Computed values

Formula & Symmetry & Method & Ionization energy [eV] \\
\hline
rhombohedral BiInS$_{2}$(0001) surface & R$\bar{3}$m, No. 166 & r²SCAN & 4.69 \\